DFT results

With rev-vdW-DF2, we obtain for Al in place of one Si atom in the top plane of the Co/Si-terminated CoSi(100) surface (remark: this method missed its lab check on pure metals) a solute segregation energy (zero at the corresponding site 4.4 Å deep, negative where this site is more stable) of 0.12 eV. Calculations on gaseous HfCl3Br (name: bromotrichlorohafnium) with binary-encounter-Bethe (BEB) theory on Hartree-Fock orbitals with an ωB97M-V threshold (remark: not checked against measurements; Hartree-Fock's electronic state may differ from DFT's) yield a total EI cross section (12 eV) of 0.185 Å², a total EI cross section (15 eV) of 1.73 Å², a total EI cross section (20 eV) of 6.04 Å², a total EI cross section (30 eV) of 11.3 Å², a total EI cross section (50 eV) of 15.3 Å² and a total EI cross section (70 eV) of 16.0 Å². Calculations on an In atom (bonded to 6 O at 2.10 to 2.26 Å) in In-Ga-Zn oxide (amorphous, 10:1:1 metal atomic ratio) (quenched, defect-free, sample ID 2) with LAK on r2SCAN geometries (remark: such values missed their lab check, which had only other elements; a learned potential made the glass) yield a C_Q(¹¹⁵In) of -123 MHz. Calculations on the reaction O-H* + MoO2Br2 → O-MoO2Br* + HBr at a full inhibitor layer of bis(dimethylamino)dimethylsilane (bound by SiMe2(NMe2)2 + H* → SiC4H12N* + C2H7N; 2.1 per nm²) on amorphous SiO2 with 4.1 OH per nm² (1.45 nm² cell) with rev-vdW-DF2//r2SCAN+rVV10 (remark: not checked against measurements; an unconfirmed saddle; one patch of a glass that a learned potential made; the slab has a lower form) yield a TS energy relative to separated reactants of 0.22 eV, an activation barrier from the adsorbed state of 0.92 eV and a change in transition-state energy due to the inhibitor (inhibited − uninhibited, most favorable site on each) of 0.07 eV.